## Bi3Sb (R3m), +1.5% biaxial strain in the (0001) plane, other dimensions held
GGA-PBEsol results
lowest optical phonon at the zone centre (negative if imaginary): 44.53 cm⁻¹